DFT results

At the rev-vdW-DF2 level, the W(CH3)F5 + H → WF5 + CH4 reaction with all species adsorbed on W(110) (remark: this method missed its lab check; only an estimate, as no saddle converged) shows an activation barrier from the separately adsorbed reactants of 0.06 eV. At the a collision-limit estimate on ωB97M(2)//PBE0-D3(BJ) level, the gas-phase reaction HfCl2(NH2)2 → HfCl2(NH2) + NH2 (remark: not checked against measurements) shows a log10 of an upper bound on the high-pressure rate constant in s⁻¹ (200 °C) of -31.2, a log10 of an upper bound on the high-pressure rate constant in s⁻¹ (300 °C) of -22.7 and a log10 of an upper bound on the high-pressure rate constant in s⁻¹ (400 °C) of -16.7. According to RPBE ΔSCF on r2SCAN+rVV10 geometries, an F atom (bonded to Si of the surface) of reacted hexafluorobutadiene (split into C4F5 (on Ni and Si) and F (on Si)) on bare Pnma-NiSi(010) (shortest cell edge along b) (adsorbed at a surface density of 0.89 × 10¹⁴ per cm²) (remark: its lab check passed, but had no case like this; the thin slab distorts; the surface is metastable, as it has a lower form; other products may be lower) has a core-level F 1s binding energy (from the Fermi level, calibrated to one measured line) of 684.91 eV. According to PBEsol + non-self-consistent spin-orbit coupling on rescaled r2SCAN geometries, orthorhombic IrSi (iridium monosilicide) [Pnma, orthorhombic] (remark: not checked against measurements) has a bulk ballistic conductance per area at 300 K (along [001]) of 0.313 ×10¹⁵ S/m². According to ωB97M-V//ωB97X-D3(BJ), the gas-phase dissociative ionization e⁻ + HfCl4(py) → HfCl3(py)⁺ + Cl + 2 e⁻ (py: pyridine) (remark: not checked against measurements) has a thermochemical threshold energy at 0 K of 10.38 eV. According to transition-state theory on HSE06-D3(BJ)//r2SCAN+rVV10, the reaction FC6H4NH2 → C6H5FN* + H* (by N-H scission, opening one of the surface's Si-N bonds) on amorphous Si3N4 with 4.3 NH2 and 4.3 NH per 100 Å² of surface (1.16 nm² supercell, gas pressure 10 Pa) (remark: r2SCAN+rVV10 missed its lab check on sticking probabilities; a lower path may exist; its edge-sharing tetrahedra may be unusually reactive; one patch of a glass that a learned potential made; the slab has a lower form) has a log10 of the reverse rate constant in s⁻¹ (250 °C) of 0.0. According to r2SCAN, an O atom (neighbours Ga at 1.82 Å (which has 4 O), Ga at 1.87 Å (4 O), Ga at 1.91 Å (3 O); 2.91 Å from the defect) at an O vacancy (charge +1; the missing O was bonded to 4 Ga; nearest metals Ga at 1.9 Å, Ga at 2.1 Å, Ga at 2.4 Å, Ga at 2.4 Å and Ga at 3.2 Å) in amorphous In-Ga oxide (In:Ga = 1:5) (remark: a learned potential made the glass; this form is never the stable one in HSE06) has a net s spin on the atom (in its PAW sphere) of 0.009 electrons and a net p spin on the atom (in its PAW sphere) of 0.045 electrons. At the r2SCAN level, the V_Os–H complex in cubic AlOs [Pm-3m, cubic] (remark: not checked against measurements) shows a log10 of the vacancies per host atom needed to trap half of the H (100 °C) of -11.7, a log10 of the vacancies per host atom needed to trap half of the H (400 °C) of -6.6 and a log10 of the vacancies per host atom needed to trap half of the H (800 °C) of -4.3. According to HSE06 ΔSCF on r2SCAN+rVV10 geometries, a Br atom (bonded to Zr of the surface) of reacted HBr (split into Br (on Zr) and H (on O)) on ZrO2(-111) (monoclinic, clean surface) (adsorbed at a surface density of 0.75 × 10¹⁴ per cm²) (remark: its lab check passed, but had no case like this; other products may be lower) has a core-level Br 3d5/2 binding energy (from the vacuum level of the adsorbate-free surface, calibrated to one measured line) of 73.58 eV. At the ωB97M-V//ωB97X-D3(BJ) level, the gas-phase dissociation PH2(SH)⁻ → PH(SH) + H⁻ (remark: not checked against measurements) shows a dissociation energy at 0 K of 2.46 eV. At the HSE06 level, a Si vacancy close to the SiO2/4H-SiC interface, SiO2 covering both polar faces of the 4H-SiC (Si-terminated (0001) 4H-SiC/SiO2 interface 1, site 3.2 Å from it on the 4H-SiC side, bonded to 4 C) (remark: one site in one model; this method missed its lab check) shows a transition level above valence band of amorphous SiO2 (-2/-3) of 4.88 eV and a transition level below conduction band of amorphous SiO2 (-2/-3) of 2.59 eV. At the B3LYP-D4/C-PCM level, the aqueous cleavage of the Ge-Ge bond of GeH2(OH)-GeH3 (a cluster model of germanium) by HF2⁻ (3 further explicit waters, etchant at 1 mol/L, direct path with no adduct) (remark: this method missed its lab check; the vibrations don't confirm a saddle; ωB97M-V's barriers for Ge and SiGe are far above those from measured etch rates) shows a Gibbs energy rise at 25 °C (between the two points that set ωB97M-V's barrier) of 143.0 kJ/mol. At the DD-RSH-CAM level, W on Ta's site in B-Ta2O5 [C2/c] shows a distance from the W atom to its nearest neighbour, O (charge +1) of 1.74 Å, a displacement of the W atom from the lattice site (charge +1) of 0.02 Å, a distance from the W atom to its nearest neighbour, O (charge 0) of 1.75 Å, a displacement of the W atom from the lattice site (charge 0) of 0.05 Å, a distance from the W atom to its nearest neighbour, O (charge -1) of 1.87 Å and a displacement of the W atom from the lattice site (charge -1) of 0.09 Å. At the LDA level, wurtzite Al0.67Sc0.33N co-doped with Ca (8.33% of cation sites) and Si (8.33% of cation sites) (no applied stress, one SQS realization with cell contents Al24Sc16Si4Ca4N48) (remark: not checked against measurements) shows a lattice constant a of 3.289 Å and a lattice constant c of 4.943 Å. According to a collision-limit estimate on r2SCAN-D4//PBE0-D3(BJ), the gas-phase reaction SiEt3 → SiEt2 + Et (remark: not checked against measurements) has a log10 of an upper bound on the high-pressure rate constant in s⁻¹ (200 °C) of -8.4, a log10 of an upper bound on the high-pressure rate constant in s⁻¹ (300 °C) of -3.5 and a log10 of an upper bound on the high-pressure rate constant in s⁻¹ (400 °C) of 0.0. According to optB88-vdW//r2SCAN+rVV10, the reaction O-H* + HfCp2Cl2 → O-Hf(C5H5)2Cl* + HCl (HfCp2Cl2 = dichlorobis(cyclopentadienyl)hafnium) at a full inhibitor layer of butanethiol (bound by BuSH + OH* → C4H9S* + H2O; 3.3 per nm²) on OH-terminated amorphous HfO2 (6.7 OH nm⁻²) (1.19 nm² supercell) (remark: not checked against measurements; from a constrained structure, not a true saddle; one patch of a glass that a learned potential made; the products lie above the transition state; the top may be a constrained point on the way into the layer) has a transition-state energy (relative to the separated reactants) of 0.65 eV and a shift of the transition-state energy by the inhibitor (inhibited less uninhibited surface, each at its best site) of 1.33 eV. At the CCSD(T)//ωB97X-D3(BJ) level, the gas-phase dissociative electron attachment e⁻ + ZrClBr3 → ZrBr3 + Cl⁻ (remark: not checked against measurements) shows a thermochemical threshold energy at 0 K of 1.35 eV. According to r2SCAN+rVV10, the band of the Si-H stretch of SiH bonded to three Si (2 modes per cell) at the reacting site after the step SiH3CH3(g) → SiH2CH3* + H* (at two bonded surface atoms (bare Si and bare Si)) on Si(110) covered with hydrogen except at the reacting site (cell area 1.3 nm²) (remark: the product may have lower forms) has a mean length of the stretching bonds of 1.496 Å and a Cartesian force constant between the bond's two atoms (along the bond) of 15.7 eV/Å². At the r2SCAN on r2SCAN+rVV10 geometries level, intact adsorbed acetic acid on dried a-SiO2 with strained, exposed Si atoms and 1.4 free OH groups per nm² (adsorbed at a surface density of 0.69 × 10¹⁴ per cm²) (remark: one small patch, and a learned potential made the glass; the surface is metastable, as it has a lower form; at best metastable, as a reacted form is lower) shows a shift of the vacuum level by the adsorbate (relative to the adsorbate-free surface) of -0.86 eV. According to HSE06 ΔSCF on r2SCAN geometries, a Sb–Al defect pair (Sb(Sn)–Al(Sn)) in rutile tin dioxide (charge 0, atom: O with 1 Sb at 1.99 Å, 1 Al at 2.02 Å and 1 Sn at 2.09 Å, 2.0 Å from the defect) (remark: such values missed their lab check) has a core-level O 1s binding-energy shift (relative to the perfect crystal) of 0.08 eV. At the rev-vdW-DF2//r2SCAN+rVV10 level, the reaction Ru(EtCp)2 → Ru(EtCp)* + EtCp* (Ru(EtCp)2 = bis(ethylcyclopentadienyl)ruthenium) at a full inhibitor layer of butanal (bound by butanal → C4H7O* + ½ H2; 6.1 per nm²) on clean Co(0001) surface (1.47 nm² supercell) (remark: not checked against measurements; a structure isn't fully relaxed; a surface atom is drawn up, over an unknown barrier; the top may be a constrained point on the way into the layer) shows a transition-state energy (relative to the separated reactants) of 4.51 eV and a shift of the transition-state energy by the inhibitor (inhibited less uninhibited surface, each at its best site) of 4.90 eV. At the r2SCAN+rVV10 level, the 180° domain boundary on (10-10) in wurtzite Ga0.750La0.250N (IDB* zigzag wall, one random alloy configuration, 216-site supercell) shows a mean bond length of Ga (inside a domain) of 1.985 Å, a mean bond length of La (inside a domain) of 2.396 Å, a mean bond length of Ga (at the wall) of 1.973 Å and a mean bond length of La (at the wall) of 2.420 Å. According to RPBE//rev-vdW-DF2, the reaction NbF5* + SiH3* → NbF4* + SiH3F* on Si-terminated NbSi2(10-12) (remark: this method puts whole depositions too far uphill) has a reaction energy (each species adsorbed separately) of -1.10 eV. According to PBEsol, a single Ti adatom on Mo(110) (unreacted with the surface) (remark: the same calculation in r2SCAN+rVV10 missed its lab check) has a binding energy against the free atom (positive if bound) of 5.64 eV. According to rev-vdW-DF2, the reaction COOH* → CO* + OH* on Si-terminated tetragonal WSi2(112) (remark: this method missed its lab check) has an activation barrier from the adsorbed reactant of 0.81 eV. According to PBE0-D3(BJ), gaseous ScH3 has a dipole moment of 0.04 D, a HOMO energy of -7.53 eV, a calculated HOMO-LUMO gap of 5.16 eV, a zero-point energy of 36.2 kJ/mol, a standard entropy at 298 K of 229 J/(mol K) and a harmonic wavenumber of the strongest infrared band of 1545 cm-1. At the rev-vdW-DF2 level, Ni(111) with adsorbed CH3N(CH2)CH2CH(CH3)O (remark: this method missed its lab check) shows a formation energy (against CH4(g), NH3(g), H2O(g) and H2(g)) of 3.69 eV. At the transition-state theory on r2SCAN+rVV10 (no better than guessing on published processes) level, the initial uptake of tricarbonyl(trimethylenemethane)ruthenium after the inhibitor acetic acid (100 Pa; a layer with a one-molecule gap in each cell wherever it stays) on amorphous MoO3 slab model of molybdenum native oxide with 4.1 OH/nm² compared to an amorphous SiO2 slab with 4.1 OH/nm² (precursor supplied at 10 Pa) (remark: this method missed its lab check on sticking probabilities; first steps on ideal surfaces, not a film's selectivity; one patch of a glass that a learned potential made; the limits are for a further step that takes 1 s or no time; the reference surface relaxed to a lower form; the slab has a lower form; this approach missed its lab check on selectivity; uptake on oxidised Mo is rough) shows a lower limit of log10 of the uptake rate on oxidised Mo over that on SiO2 (250 °C) of 0.8 and a upper limit of log10 of the uptake rate on oxidised Mo over that on SiO2 (250 °C) of 6.2. According to r2SCAN-D4//ωB97X-D3(BJ), the gas-phase DEA pathway of CoCl2(C2H4) with CoCl2⁻ as the ionic fragment and C2H4 as the neutral fragment (remark: not checked against measurements) has a thermochemical threshold energy at 0 K of -1.86 eV. According to HSE06 on r2SCAN geometries, an O atom (bonded to 1 In, 2 Ga and 1 Zn; 2.55 Å from the defect) at interstitial H (charge -1; as H on metal; nearest metals Zn at 1.6 Å, Zn at 1.7 Å, Ga at 2.7 Å, Zn at 3.1 Å and In at 3.1 Å) in amorphous InGaZnO4 of low density (5.24 g/cm³) (remark: such values missed their lab check; a learned potential made the glass; usually not the lowest form at this charge) has a quadrupole coupling C_Q of ¹⁷O of -3.25 MHz. At the r2SCAN level, a Ga atom (bonded to 5 O; 3.35 Å from the defect) at an O vacancy holding two H (charge +2; as one H on metal and a hydroxyl; the missing O was bonded to 2 In and 2 Ga; nearest metals Ga at 1.8 Å, Ga at 2.2 Å, In at 2.4 Å, In at 2.5 Å and Zn at 3.5 Å) in amorphous mixed oxide of indium, gallium and zinc in the atomic proportions 4:2:3 (remark: not checked against measurements; a learned potential made the glass; without the cell's charged background, about 0.2 eV higher per unit of positive charge; with the core hole its sign may differ) shows an initial-state Ga 1s binding-energy shift (relative to its element's mean in the defect-free film) of 0.09 eV and an initial-state Ga 1s binding-energy shift (relative to the same atom without the defect) of 0.09 eV. At the r2SCAN+rVV10//PBE0-D3(BJ) level, the gas-phase reaction Zr2Br8 → 2 ZrBr4 (remark: not checked against measurements) shows a dissociation enthalpy at 298 K of 31.0 kJ/mol.